Computed values

formula	functional	remark	log10 of the forward rate constant in s⁻¹ (200 °C, per site at unit coverages)	log10 of the forward rate constant in s⁻¹ (300 °C, per site at unit coverages)	log10 of the forward rate constant in s⁻¹ (400 °C, per site at unit coverages)
elementary step NH₃* + F* → NH₂* + HF* on W(110)	harmonic transition-state theory on RPBE//rev-vdW-DF2	a lower minimum lies just before the saddle	1.0	2.9	4.2